Simulation summary

Task: estimate the DFT-r2SCAN result for monoclinic Zr7C3Se6 [#12].
Answer: density 6.23 g/cm³, cohesive energy 6.25 eV/atom and states at Fermi level 0.259 per eV per atom

Task: estimate the r2SCAN+rVV10 result for monoclinic In3ScTl4S8 [#9].
Answer: density 5.53 g/cm³, energy above competing phases 81 meV/atom and cohesive energy 3.74 eV/atom

Task: estimate the r2SCAN+rVV10 result for Al2Te2S [Cc].
Answer: density 3.92 g/cm³, energy above competing phases 42 meV/atom and cohesive energy 3.84 eV/atom

Task: estimate the DFT-r2SCAN result for orthorhombic BeAl2O4 (beryllium aluminum oxide) [#51].
Answer: density 3.69 g/cm³ and cohesive energy 6.31 eV/atom
As measured, BeAl2O4 (olivine, Pnma) has a density of 3.72 g/cm³ (298 K, X-ray).

Task: estimate the DFT-r2SCAN result for monoclinic Ti5RbO8 [#6].
Answer: density 4.28 g/cm³, energy above competing phases 38 meV/atom and cohesive energy 6.35 eV/atom

Q: What does DFT-r2SCAN give for Zn4PS2Br [Pc]?
A: The density is 4.25 g/cm³, the energy above competing phases is 13 meV/atom and the cohesive energy is 2.82 eV/atom.

Q: What does DFT-r2SCAN give for cubic silver orthophosphate?
A: The density is 6.37 g/cm³ and the energy above competing phases is 14 meV/atom.
Measurements on it find a density of 6.37 g/cm³ (cubic, 298 K).

Q: What does r2SCAN+rVV10 give for monoclinic Sr9B8O2N12S5 [#5]?
A: The density is 3.40 g/cm³, the energy above competing phases is 69 meV/atom and the cohesive energy is 5.78 eV/atom.

Q: What does DFT-PBEsol give for hexagonal GaPd2Y [#194]?
A: The density is 8.49 g/cm³ and the states at Fermi level is 0.54 per eV per atom.

Q: What does r2SCAN+rVV10 give for orthorhombic PtPdIrLa2Ba [#63]?
A: The density is 9.70 g/cm³, the cohesive energy is 5.64 eV/atom and the states at Fermi level is 0.471 per eV per atom.

Task: estimate the r2SCAN+rVV10 result for Te4S5 [C2].
Answer: density 4.37 g/cm³, energy above competing phases 33 meV/atom and cohesive energy 2.79 eV/atom

Task: estimate the DFT-r2SCAN result for Z-phase NbCrN.
Answer: density 7.78 g/cm³, energy above competing phases 70 meV/atom, cohesive energy 5.73 eV/atom and states at Fermi level 0.41 per eV per atom